{"formula": "InBi", "sg": "I4/m", "case": "(100) surface, 12.0 Å film", "xc": "r2SCAN", "surface energy [J m-2]": 0.30}
{"formula": "CdZnO2", "sg": "Pna21, no. 33", "case": "(100) surface plane, 11.8 Å thick", "xc": "PBEsol", "calculated band-gap energy [eV]": 0.41}
{"formula": "Sr3FeSn2O9", "sg": "P-3m1", "xc": "r2SCAN", "E_form [eV per atom]": -2.35}
{"formula": "LaPdPb", "sg": "P31m", "xc": "vdW-DF2", "D(E) averaged from about 0.4 eV below to about 0.4 eV above EF [states/eV per atom]": 0.475}
{"formula": "BaMnIrAs2", "sg": "I-4m2, no. 119", "case": "(100) surface plane, 7.9 Å thick", "xc": "r2SCAN", "remark": "not the ground state", "calculated band-gap energy [eV]": 0.00}
{"formula": "Co3Pd", "case": "(0001) surface slab, ~8 Å thick, outermost Pd replaced by Ni", "xc": "HSE06", "calculated band-gap energy [eV]": 0.00}
{"formula": "Zr3Co2Ga4", "sg": "P-6, no. 174", "case": "neutral cobalt antisite on the gallium site (12-fold site), 27-atom supercell", "xc": "r2SCAN", "remark": "doubtful", "mean outward NN displacement Δr around the defect [Å]": -0.028, "maximum host-atom displacement [Å]": 0.163}
{"formula": "HfZrCS", "sg": "P-3m1, no. 164", "case": "neutral sulfur vacancy, 32-atom supercell", "xc": "HSE06", "D(E) averaged from about 0.4 eV below to about 0.4 eV above EF [states/eV per atom]": 0.214}
{"formula": "Pd4AuIn", "sg": "C2/m", "case": "(100) surface, 4.2 Å film", "xc": "r²SCAN+SOC", "remark": "doubtful: it includes the strain energy of another functional's geometry", "surface energy [J m-2]": 1.62}
{"formula": "BiSbSeTe2", "sg": "R-3m, no. 166", "case": "two-dimensional (2D) nanosheet, 2-layer slab", "xc": "rev-vdW-DF2", "ionization energy [eV]": 5.22}
{"formula": "zinc-blende mercury selenide", "sg": "F-43m, no. 216", "case": "chromium substituting for mercury, 1 in every 16 substituted", "xc": "LDA", "net spin magnetisation per cell [Bohr magnetons]": 3.926, "maximum spin magnetic moment on a single atom [Bohr magnetons]": 3.536}
{"formula": "NiAs-type ScTe", "sg": "P63/mmc", "xc": "r²SCAN-L", "D(E) averaged from about 0.4 eV below to about 0.4 eV above EF [states/eV per atom]": 0.850}
{"formula": "PtIn5", "sg": "I4/mcm, no. 140", "case": "(100) surface plane, 3.5 Å thick", "xc": "HSE06", "remark": "doubtful: it includes the strain energy of another functional's geometry", "surface energy [J m-2]": 0.63}
{"formula": "RuNi3Si2", "sg": "Pmc21", "xc": "r2SCAN", "D(E) averaged from about 0.4 eV below to about 0.4 eV above EF [states/eV per atom]": 0.567}
{"formula": "CoNi3Cu3", "sg": "R3m, no. 160", "xc": "r2SCAN", "E_form [eV per atom]": 0.03}
{"formula": "Cu2O", "sg": "Cmcm", "case": "(100) surface, 5.5 Å film", "xc": "PBEsol", "ionization energy [eV]": 4.75, "experimental value": "Cu2O (Pn-3m): ionisation energy 5.4 eV"}
{"formula": "Cd4HgS4Se", "sg": "Imm2", "xc": "PET-MAD-S 1.6 (machine-learned potential)", "bulk modulus B0 [GPa]": 57}
{"formula": "Zr4VC2N3", "sg": "Imm2, no. 44", "case": "neutral zirconium vacancy (site 4 of 4), pure-element reservoirs, 30-atom supercell", "xc": "SCAN+rVV10", "remark": "doubtful: it includes the strain energy of another functional's geometry", "formation energy [eV]": 3.50}
{"formula": "CsSnSb", "sg": "C2/m, no. 12", "case": "(010) surface plane, 8.9 Å thick", "xc": "HISS", "calculated lowest direct bandgap [eV]": 0.886}
{"formula": "thallium nickelate", "sg": "Pnma, no. 62", "case": "(100) surface plane, 10.6 Å thick", "xc": "HSE06", "magnetization M [μ_B/atom]": 0.20}
{"formula": "Mg2Sc6O", "sg": "Fm-3m, no. 225", "case": "(111) surface plane, 10.4 Å thick", "xc": "HSE06", "calculated band-gap energy [eV]": 0.00}
{"formula": "stannite Cu2HgSiTe4", "sg": "I-42m, no. 121", "case": "iridium substituting for copper, 1 in every 8 substituted", "xc": "r²SCAN+rVV10", "remark": "doubtful: the moment doesn't fit the electron count, so bands are partly filled on this k-mesh", "net spin magnetisation per cell [Bohr magnetons]": 0.915, "maximum spin magnetic moment on a single atom [Bohr magnetons]": 0.382}
{"formula": "chrome carbide", "sg": "Cmcm, no. 63", "case": "tungsten substituting for chromium (site 1 of 2), 1 in every 18 substituted", "xc": "vdW-DF-cx", "D(E) averaged from about 0.4 eV below to about 0.4 eV above EF [states/eV per atom]": 0.771}
{"formula": "orthorhombic silicon diarsenide", "sg": "Pbam, no. 55", "case": "aluminum substituting for silicon (site 1 of 2), 1 in every 16 substituted", "xc": "LDA", "remark": "doubtful: it includes the strain energy of another functional's geometry", "substitutional energy [eV]": -0.12}
{"formula": "chalcopyrite AgAlSe2", "sg": "I-42d", "case": "Co substituting for Al, 25% Co", "xc": "PBEsol", "calculated HOMO-LUMO gap [eV]": 0.000}
{"formula": "Pt4Cu3", "sg": "R3, no. 146", "case": "palladium substituting for platinum (site 1 of 2), 1 in every 16 substituted", "xc": "WC", "remark": "doubtful: it includes the strain energy of another functional's geometry", "substitutional energy [eV]": 0.04}
{"formula": "Ba4SrCa2", "sg": "R-3m, no. 166", "xc": "PBEsol", "C33 [GPa]": 29.23, "C44 [GPa]": 6.12, "ν (Hill average)": 0.249}
{"formula": "AcRhH6", "sg": "R-3m", "case": "Ni substituting for Rh, 1 in 4", "xc": "HSE06", "calculated largest Eg near the Fermi energy [eV]": 2.328, "calculated HOMO-LUMO gap [eV]": 0.000}
{"formula": "HfTiNi2Si2", "sg": "Pmn21, no. 31", "xc": "r2SCAN", "cell volume per atom [Å³ per atom]": 13.7}
{"formula": "Fr2ScInBr6", "sg": "Fm-3m, no. 225", "case": "zinc substituting for indium, 1 in every 4 substituted", "xc": "PBEsol", "remark": "doubtful", "substitutional energy [eV]": 1.29}
{"formula": "L10 AuCu", "case": "vanadium substituting for copper, 1 in every 16 substituted", "xc": "PBEsol", "substitutional energy [eV]": 0.57}
{"formula": "Pt2Al3", "sg": "P-3m1, no. 164", "case": "vanadium substituting for aluminum (11-fold site), 1 in every 27 substituted", "xc": "r2SCAN", "remark": "doubtful", "substitutional energy [eV]": 1.57}